{"formula": "Co2Zn2In2O7", "sg": "P63/mmc", "xc": "PBE+U", "lattice constant a [Å]": 3.444, "lattice constant c [Å]": 33.29}
{"formula": "Cs2 O4 Tl3 V1", "sg": "Ibam, orthorhombic", "xc": "PBE+U", "lattice constant a [Å]": 6.521, "lattice constant b [Å]": 14.82, "lattice constant c [Å]": 13.48}
{"formula": "C1 Si1 Ta1 Zr1", "sg": "R3m, rhombohedral", "xc": "SevenNet-0 (machine-learned potential)", "volume [Å³ per atom]": 15.1}
{"formula": "ordered Ta0.25Nb0.75W", "sg": "Cmmm, orthorhombic", "xc": "PBE", "calculated band gap [eV]": 0.00}
{"formula": "Al1 B1 Mn3", "sg": "Pm-3m, cubic", "case": "under 10 GPa", "xc": "MACE-MPA-0 (machine-learned potential)", "volume [Å³ per atom]": 11.0}
{"formula": "Cd2 Mo1 O8 W1", "sg": "P2, monoclinic", "xc": "PBE", "elastic Debye temperature [K]": 263.9}
{"formula": "C1 Hf1 N2 Zr2", "sg": "C2/m, monoclinic", "xc": "PBEsol", "shortest distance from Hf to its first shell of neighbours [Å]": 2.246, "longest distance from Hf to its first shell of neighbours [Å]": 2.300}
{"formula": "CaCu2Si2", "sg": "I4/mmm", "case": "at 6 GPa", "xc": "LDA", "density of states within about 0.2 eV of the Fermi level [states/eV per atom]": 0.290}
{"formula": "Pt1 Ru1", "sg": "P4/mmm, tetragonal", "xc": "LDA", "volume [Å³ per atom]": 13.8}
{"formula": "N8 Si3 Zr3", "sg": "R-3m, rhombohedral", "case": "+1% [11-20] uniaxial strain", "xc": "PBEsol", "lattice constant a [Å]": 5.872, "lattice constant c [Å]": 15.18, "density [g/cm³]": 5.127, "mean distance to the nearest neighbour [Å]": 1.967, "shortest distance from Zr to its first shell of neighbours [Å]": 2.015, "longest distance from Zr to its first shell of neighbours [Å]": 2.186}
{"formula": "cubic TlBr", "sg": "Pm-3m, cubic", "case": "with the lattice vectors of TlI", "experiment": "unstrained TlBr (cubic, Pm-3m): hole mass = 0.7 m_e (polaron)", "xc": "PW91", "hole mass (harmonic mean over directions) [m_e]": 0.479}
{"formula": "ordered Ge0.125Si0.875", "sg": "Amm2, orthorhombic", "case": "under biaxial strain of +0.5% in the (100) plane", "xc": "Tersoff (force field)", "volume [Å³ per atom]": 20.5}
{"formula": "Ag1 Li2 Sn1", "sg": "Fm-3m, cubic", "xc": "PBEsol", "bulk modulus [GPa]": 48}
{"formula": "Fe2 Mn1 Pd4 Pt5", "sg": "Pmm2, orthorhombic", "xc": "r2SCAN", "density of states within about 0.4 eV of the Fermi level [states/eV per atom]": 0.658, "spin polarisation near the Fermi level [%]": -19.40, "largest spin moment on one atom [μB]": 4.015}
{"formula": "GeSb2S4", "case": "sheet, on the lattice of GeSb2Se4", "xc": "LDA", "remark": "doubtful", "work function [eV]": 6.41}
{"formula": "gamma-P3N5", "case": "under biaxial strain of -2.4% in the (001) plane", "xc": "revTPSS", "hole mass (harmonic mean over directions) [m_e]": 0.994}